Calculated properties

Zr₃RuO (110) surface (space group #63), d_slab = 12.6 Å by vdW-DF (remark: doubtful: it includes the strain energy of another functional's geometry) -> surface formation energy 1.83 J/m2
Nb5Pd4As4 (space group I4/m), (110) surface, 22.2 Å film by vdW-DF2 (remark: doubtful: it includes the strain energy of another functional's geometry) -> surface formation energy 0.98 J/m2
Al₂GaB₃N₆ (10-10) surface (space group #157), d_slab = 4.3 Å by PBEsol -> surface formation energy 1.56 J/m2
CaZn₂Bi₂ (10-11) surface (space group #164), d_slab = 7.0 Å by SevenNet-l3i5 (machine-learned potential) -> surface formation energy 0.13 J/m2
tetragonal rutile SnO₂ (101) surface, d_slab = 5.3 Å by HSE06 -> surface formation energy 1.51 J/m2
Ir₂PdSi₂ (100) surface (space group #127), d_slab = 10.5 Å by mBEEF (remark: doubtful: it includes the strain energy of another functional's geometry) -> surface formation energy 2.21 J/m2
Cd₂Zn₃Se₂Te₃ (010) surface (space group #8), d_slab = 8.6 Å by r2SCAN -> surface formation energy 0.32 J/m2
Cs₂AgCl (001) surface (space group #63), d_slab = 14.6 Å by HSE06 (remark: doubtful: it includes the strain energy of another functional's geometry) -> surface formation energy 0.15 J/m2
ZrPtSi₂ (001) surface (space group #63), d_slab = 5.9 Å by PBEsol -> surface formation energy 1.76 J/m2
Ca₂Ni₂Ga₃ (001) surface (space group #12), d_slab = 12.3 Å by PBEsol -> surface formation energy 1.22 J/m2
GaAlPSb (010) surface (space group #8), d_slab = 6.1 Å by MACE-MPA-0 (machine-learned potential) -> surface formation energy 0.46 J/m2
RbLiCl₂ (100) surface (space group #129), d_slab = 4.7 Å by r2SCAN+rVV10 -> surface formation energy 0.27 J/m2
Hg2SSe (space group I-42d), (110) surface, 8.5 Å film by PET-OMAD-S (machine-learned potential) -> surface formation energy 0.19 J/m2
orthorhombic perovskite SrNbO₃ (001) surface, d_slab = 5.7 Å by PBEsol -> surface formation energy 1.28 J/m2
BaZn (110) surface (space group #221), d_slab = 11.3 Å by PET-OMat-S (machine-learned potential) -> surface formation energy 0.32 J/m2
MgSc₂B₆ (10-10) surface (space group #191), d_slab = 14.0 Å by PBEsol -> surface formation energy 3.11 J/m2